DFT results

* barium gold tin arsenide (Ba$_2$Au$_2$SnAs) (space group P$\bar{6}$m2, hexagonal): r2SCAN (remark: doubtful) density of states N(E) averaged over approximately E$_F$ ± 0.4 eV 0.425 states/eV per atom
* Mo1 S6 Te2 W3 (space group P3m1, trigonal), neutral sulfur vacancy defect (Vac$_{S}$) (site 2 of 6), 36-atom cell: HSE06+D3(BJ) calculated E$_{gap}$ (HOMO-LUMO) 0.046 eV
* As1 Sc3 Se1 (space group P2$_1$/m, monoclinic): PET-MAD-S 1.6 (machine-learned potential) G$_H$ 37.49 GPa, Young's modulus (Voigt–Reuss–Hill average) 95.91 GPa, polycrystalline Poisson's ratio ν (Hill average) 0.279, polycrystalline P-wave velocity 5.273 km/s, aggregate shear-wave velocity V$_S$ 2.918 km/s, Debye temperature (elastic) 346.6 K
* magnesium cadmium oxide (MgCd$_3$O$_4$) (space group Cmmm, orthorhombic), neutral hydrogen interstitial (H$_{i}$), 32-atom cell, from the pure elements: SCAN (remark: doubtful: it includes the strain energy of another functional's geometry) energy of formation 1.04 eV
* As1 Mn1 Se4, neutral manganese vacancy defect (Vac$_{Mn}$) in a sheet, 36-atom cell, from the pure elements: r2SCAN+rVV10 (remark: doubtful: it includes the strain energy of another functional's geometry) energy of formation 4.91 eV
* C2 Ca1 F6 O6 S2 (space group R$\bar{3}$, rhombohedral), 2D slab, 1 layer: HSE06+D3 VBM depth below vacuum 9.36 eV
* BaTiAs2O8 (space group P-3), neutral Ti interstitial, 36-atom cell: r2SCAN calculated largest E$_g$ near the Fermi energy 2.127 eV, calculated E$_{gap}$ (HOMO-LUMO) 2.127 eV
* Fe$_2$Pt$_2$Pd$_5$ intermetallic (space group C2/m, monoclinic): EAM (force field) lowest zone-centre optic mode frequency (negative when imaginary) 76.46 1/cm
* Ti$_2$Cu$_3$Al intermetallic (space group Cmmm, orthorhombic), (100) surface plane, 8.3 Å film: LDA magnetic moment 0.16 Bohr magnetons per atom
* Au5Ag, (10-10) film, about 9 Å thick ({11-20} on the underlying hexagonal axes), with Ni for the outermost Au: optPBE-vdW electron work function 4.89 eV
* CrAl intermetallic (space group P4/nmm, tetragonal), (101) surface plane, 10.6 Å film: rMGGAC electron work function 3.77 eV
* ZnIn6GeN8 (space group Pm), neutral Ge-on-In antisite (site 6 of 6), 32-atom cell, from the pure elements: r2SCAN energy of formation 0.12 eV
* Ti$_2$MoAl$_3$ intermetallic, (100) slab, about 8 Å thick (on the ordered crystal's own axes): HSE06 density of states N(E) averaged over approximately E$_F$ ± 0.2 eV 0.343 states/eV per atom
* SrIrIn$_2$ intermetallic (space group Cmcm, orthorhombic), barium at the strontium position (Ba$_{Sr}$), 1 in 8: r2SCAN density of states N(E) averaged over approximately E$_F$ ± 0.4 eV 0.470 states/eV per atom
* platinum bismuth antimonide (PtBiSb) (space group P2$_1$3, cubic), (001) surface plane, 6.6 Å film: GAM electron work function 4.19 eV
* cadmium mercury zinc selenide (Cd$_2$HgZn$_3$Se$_6$) (space group Cm, monoclinic), neutral mercury-on-cadmium antisite (Hg$_{Cd}$) (site 1 of 2), 36-atom cell, from the pure elements: PET-OMAD-S (machine-learned potential) energy of formation 0.75 eV
* CaPdIn$_2$ intermetallic (space group Cmcm, orthorhombic): MACE-MPA-0 (machine-learned potential) heat of formation -0.63 eV/atom
* Ba2MgB2S6 (space group C2/m): HSE06 unit cell dimension a 11.43 Å, unit cell dimension b 6.418 Å, unit-cell parameter c 7.711 Å, crystal density 3.406 g/cm^3, average nearest-neighbor distance ⟨d$_{NN}$⟩ 2.139 Å, ∠(a, c) of the conventional cell 117.9 degrees
* yttrium ruthenium cobalt silicide (Y$_2$Ru$_3$CoSi$_4$) (space group P$\bar{4}$m2, tetragonal): HSE06 density of states N(E) averaged over approximately E$_F$ ± 0.4 eV 0.326 states/eV per atom
* Pd$_4$Cu$_5$ intermetallic (space group Immm, orthorhombic), neutral copper-on-palladium antisite (Cu$_{Pd}$), 27-atom cell: LDA density of states N(E) averaged over approximately E$_F$ ± 0.4 eV 0.522 states/eV per atom
* Cd3 S1 Se1 Te1 (space group Imm2, orthorhombic), (100) surface plane, 6.5 Å film: PBEsol surface energy γ 0.35 J m⁻²
* hafnium telluride (HfTe) (space group P4/nmm, tetragonal): LDA density of states N(E) averaged over approximately E$_F$ ± 0.4 eV 0.689 states/eV per atom
* Mg$_5$NiZn$_4$ intermetallic (space group P4/mmm, tetragonal), (110) surface plane, 9.0 Å film: PBEsol (remark: doubtful: the cells may differ in a second way, such as a distortion that only some of them made, so their differences needn't come from the stated change) surface energy γ 0.91 J m⁻²
* Fe (space group Fm-3m): PBEsol density of states N(E) averaged over approximately E$_F$ ± 0.2 eV 1.643 states/eV per atom, mean magnitude of the group velocity on the Fermi surface 3.715 10⁵ m/s, degree of spin polarisation around E$_F$ -8.72 %